Simulation summary

When an N atom (in a molecule with no bond to the surface; bonded to 2 C and Zr; one of 3 alike) of intact adsorbed ZrCp(NMe2)3 on non-crystalline SiO2 carrying 4.1 Si-CH3 terminations per nm² of surface (coverage 0.69 per nm²) is calculated with HSE06 ΔSCF on r2SCAN+rVV10 geometries (remark: not checked against measurements; one small patch, and a learned potential made the glass), the N 1s CLS w.r.t. N coordinated to 2 C and 1 Zr in the free CpZr(NMe2)3 molecule is -0.53 eV.

We ran HSE06 ΔSCF on an N atom (bonded to 1 Al at 1.91 Å and 3 Ga at 1.95 to 2.11 Å; 3.1 Å from the defect's centre; 6.2 Å into the Al0.25Ga0.75N from the interface at the N face (000-1) of Al0.25Ga0.75N) at an N vacancy (charge -1; 6.1 Å into the Al0.25Ga0.75N from the interface at the N face (000-1) of Al0.25Ga0.75N) in a stack of Al2O3/Al0.25Ga0.75N(0001) stack (remark: atoms' shifts narrowly missed their lab check; one small model of the interface; the glass has partly ordered) and found that its N 1s CLS vs. the same atom with the defect absent is -0.46 eV.

We ran HSE06 ΔSCF on r2SCAN+rVV10 geometries on an N atom (in BCl2H5HfN3; bonded to 2 H, B and Hf) of the adsorbed product of the step Hf-N-H* + BCl3 → Hf-N-BCl2* + HCl (earlier: HfCl4 binds at N-H and loses Cl as HCl, then NH3 replaces the grafted group's Cl with NH2, releasing HCl (three times)) on (0001) surface of β-Si3N4 with NH2 and NH coverages of 6.0 and 6.0 nm⁻² (coverage 0.67 per nm²) (remark: not checked against measurements; the product may have lower forms) and found that its N 1s binding energy shift relative to N bonded to 3 H in gas-phase NH3 is -3.04 eV.

We ran r2SCAN ΔSCF on hydrogen at an interstitial site in AlN (charge +1, atom: N with 1 H at 1.01 Å and 3 Al at 1.90 Å, 1.0 Å from the defect) (remark: such values missed their lab check) and found that its N 1s binding energy shift with respect to the pristine bulk is 1.62 eV, its initial-state term of ΔE_B(N 1s) (defective minus perfect crystal) is 1.29 eV and its ΔE_B(N 1s) due to final-state effects (vs. the pristine host) is 0.33 eV.